First-principles data

* orthorhombic MgCd2ZnTe4 (Pmm2): DFT (PBEsol) incompressibility 42 GPa
* rhombohedral Ta2WB6 (R-3m): DFT (PBEsol) incompressibility 320 GPa
* tetragonal ScAu5Si (P4/mmm): MACE-MPA-0 (machine-learned potential) incompressibility 110 GPa
* hexagonal Zr2As (P-62m): PET-MAD-S 1.6 (machine-learned potential) incompressibility 120 GPa
* CaPdRhGe2 (I-4m2): DFT (PBEsol) incompressibility 108 GPa
* hexagonal Zn3Ag3Al2 (P-62m): PET-OMAD-S (machine-learned potential) (remark: doubtful: the cell is unstable against strain in DFT) incompressibility 87 GPa
* monoclinic CdHgZn2Te4 (Cm): DFT (PBEsol) incompressibility 46 GPa
* trigonal HfZrPtS6 (P3m1): rVV10 incompressibility 44 GPa
* orthorhombic Y2Mn4SnSi3 (Amm2): SevenNet-l3i5 (machine-learned potential) incompressibility 108 GPa
* cubic MgHfF6 (Fm-3m): PET-MAD-S 1.6 (machine-learned potential) incompressibility 79 GPa
* monoclinic Y2Cu2TeS3 (Cm): DFT (PBEsol) incompressibility 75 GPa
* rhombohedral Sr2AsPS6 (R3): HSE06+D3(BJ) incompressibility 28 GPa